DFT results

formula; system; method; remark; result
(101)-oriented α-cristobalite SiO2 with 4.9 single surface silanol groups per square nanometer; etch step (*O)3SiH + HCl(g) → (*O)2SiHCl + *OH (HCl breaking the Si-O back bond), cell area 1.63 nm²; HSE06-D3(BJ)//r²SCAN+rVV10 with a ωB97M-V cluster correction; not checked against measurements; "initial-state adsorption energy E_ad (negative for binding) -0.48 eV; E(product) − E(separated reactants) 0.65 eV"
Si(110) with H termination away from the reaction site; reaction SiH4(g) → SiH3* + H* (dissociative adsorption) at two bonded surface atoms (bare Ge and bare Ge), 1.25 nm² supercell; HSE06-D3(BJ)//r²SCAN+rVV10; not checked against measurements; "pre-reaction adsorption energy, negative when bound -0.43 eV; energy of the product relative to the separated reactants -1.85 eV"